Calculated properties

[CCSD(T)//ωB97X-D3(BJ)] the gas-phase dissociative electron attachment e⁻ + TaCl(OMe) → Ta(OMe)⁻ + Cl (remark: not checked against measurements; a ground state's spin is unsure): thermochemical threshold energy at 0 K = 4.98 eV
[ωB97M-V//ωB97X-D3(BJ)] the gas-phase ion-pair formation e⁻ + 4-MeC6H4NH2 → C7H7⁺ (SMILES Cc1cc[c]cc1) + NH2⁻ + e⁻, parent molecule: 4-methylaniline (remark: not checked against measurements): thermochemical threshold energy at 0 K = 11.77 eV
[ωB97M-V//ωB97X-D3(BJ)] gas-phase ion-pair formation e⁻ + TaCl5(thf) → TaCl5⁻ + THF⁺ + e⁻, thf: tetrahydrofuran (remark: not checked against measurements): thermochemical threshold energy at 0 K = 7.64 eV
[PBE0-D3(BJ)//ωB97X-D3(BJ)] gas-phase dissociative electron attachment e⁻ + HfCl2(OMe)2 → HfCl2(OMe) + OCH3⁻ (remark: not checked against measurements): thermochemical threshold energy at 0 K = 3.68 eV
[r²SCAN-D4//ωB97X-D3(BJ)] gas-phase ion-pair dissociation e⁻ + AlHI2 → AlI2⁺ + H⁻ + e⁻ (remark: not checked against measurements): thermochemical threshold energy at 0 K = 9.83 eV
[ωB97M-V//ωB97X-D3(BJ)] the gas-phase dissociative ionization e⁻ + AlMe(nBu) → AlMe⁺ + nBu + 2 e⁻ (remark: not checked against measurements): thermochemical threshold energy at 0 K = 9.29 eV
[ωB97M-V//ωB97X-D3(BJ)] the gas-phase dissociative ionization e⁻ + AlMe2(CH2tBu) → AlMe2 + CH2tBu⁺ (rearranged) + 2 e⁻ (remark: not checked against measurements): thermochemical threshold energy at 0 K = 9.86 eV
[ωB97M-V//ωB97X-D3(BJ)] gas-phase dissociative ionization e⁻ + SiMeBr → SiMe + Br⁺ + 2 e⁻ (remark: not checked against measurements): thermochemical threshold energy at 0 K = 15.57 eV
[r²SCAN-D4//ωB97X-D3(BJ)] gas-phase dissociative electron attachment e⁻ + AlBr3(NHMe2) → AlBr2(NHMe2)⁻ + Br (remark: not checked against measurements): thermochemical threshold energy at 0 K = 3.19 eV
[CCSD(T)//ωB97X-D3(BJ)] gas-phase ion-pair formation e⁻ + TeMe(CF3) → Te(CF3)⁻ + CH3⁺ + e⁻ (remark: not checked against measurements): thermochemical threshold energy at 0 K = 9.49 eV
[r²SCAN-D4//ωB97X-D3(BJ)] gas-phase ion-pair formation e⁻ + MoCp(allyl)(CO) → Mo(allyl)(CO)⁺ + Cp⁻ + e⁻ (remark: not checked against measurements; a ground state's spin is unsure): thermochemical threshold energy at 0 K = 9.27 eV
[PBE0-D3(BJ)//ωB97X-D3(BJ)] gas-phase ion-pair dissociation e⁻ + AuI2 → AuI⁺ + I⁻ + e⁻ (remark: not checked against measurements): thermochemical threshold energy at 0 K = 8.11 eV